## phosphorus-doped oxide (PSG) with 1 P per 8 Si (Si32P4O74 cell), reaction P=O + H2O → P(OH)-OH of one molecule with one P=O bond, at one 1.45 Å bond picked as typical, with the attacked P bonded to O at 1.45, O at 1.55, O at 1.55 and O at 1.59 Å, and the double bond's O to 1 P, at the transition state
r2SCAN+rVV10 results
remark: the glass is a bond-switching model
Bader charge of the attacked P: 3.75 e
Bader charge of the double bond's O: -1.44 e
Bader charge of the molecule's O: -1.27 e
Bader charge of the transferred H: 0.65 e